DFT results

CaNb6Sn6 (P6/mmm), Al_Sn center (site 2 of 3), 1-in-18 replacement
functional: HSEsol
density of states within about 0.4 eV of the Fermi level: 0.388 states/eV per atom

(11-20)-oriented trihafnium tetranitride surface (R-3m), t_film = 5.1 Å
functional: DFT-r2SCAN
electron affinity: 2.48 eV

(11-20)-oriented La6RhCo2 surface (P-31m), t_film = 13.9 Å
functional: AM05
work function: 1.81 eV

NbGe2 (P3212), Bi substituting for Ge, 1 in 18
functional: DFT-HSE06
density of states within about 0.4 eV of the Fermi level: 0.292 states/eV per atom

MoReSe4 (Pmmn), freestanding sheet, number of layers: 1
functional: HISS
work function: 4.68 eV

(0 1 0)-oriented FeIr5 surface (Cm), t_film = 8.1 Å
functional: DFT (LDA)
density of states within about 0.2 eV of the Fermi level: 1.311 states/eV per atom
spin polarisation near the Fermi level: -1.54 %
largest spin moment on one atom: 2.910 μB

Ti2Ni2CuAl5 (P4/mbm)
functional: DFT-PBEsol
formation energy: -0.44 eV/atom

ordered Zr3Mo1.5W0.5 (Amm2)
functional: DFT-r2SCAN
mean distance from Mo to its 8 nearest neighbours: 2.885 Å

Ti2RuAu (P4/mmm)
functional: PET-OMat-S (machine-learned potential)
bulk modulus: 165 GPa

(1 0 0)-oriented SrNbIr surface (P4/nmm), t_film = 9.1 Å
functional: DFT (LDA)
density of states within about 0.2 eV of the Fermi level: 1.132 states/eV per atom

V5CrPd2 (P-4m2)
functional: DFT-r2SCAN
remark: doubtful
largest spin moment on one atom: 2.562 μB

Pd5Ag4 (I4/mmm), Vac_Pd^{×} center (next to 6 Ag and 6 Pd), Ag-rich limit, 27-atom supercell
functional: DFT-HSE06
remark: doubtful: it includes the strain energy of another functional's geometry
formation energy: 1.04 eV